Computed values

With TASK, we obtain for a near-interface interstitial H atom in the HfO₂-on-GaAs(110) stack (1.9 Å into the GaAs from interface 2, the lower (110) face of GaAs against HfO2, bonded to 1 As + 1 Ga at charge +1, bonded to 1 Ga at charge -1) (remark: one site in one model; a metastable level in HSE06; its depth differs with its charge; the same calculation in HSE06 missed its lab check) a thermodynamic charge-state transition energy (+1/0) from the valence band top of GaAs of 1.04 eV. Calculations on an As vacancy near the interface of pseudomorphic Al0.25Ga0.75As on GaAs(001) (5.0 Å into the Al0.25Ga0.75As from interface 1, at a site bonded to 1 Al + 3 Ga) with HISS (remark: one site in one model; includes a wider rearrangement of the stack; the same calculation in HSE06 missed its lab check) yield a thermodynamic charge-state transition energy (+1/-1) from the valence band top of GaAs of 0.96 eV. With r2SCAN, we obtain for a single As vacancy near where Al₂O₃ meets the Ga-terminated (001) face of GaAs (1.7 Å into the GaAs from interface 1, the upper cation-terminated (001) face of GaAs against Al2O3) (remark: one site in one model; a metastable level in HSE06; includes a wider rearrangement of the stack; the same calculation in HSE06 missed its lab check) a thermodynamic charge-state transition energy (+3/+2) from the valence band top of GaAs of 0.33 eV, a thermodynamic charge-state transition energy (+1/0) from the valence band top of GaAs of 0.65 eV and a thermodynamic charge-state transition energy (0/-1) from the valence band top of GaAs of 0.70 eV.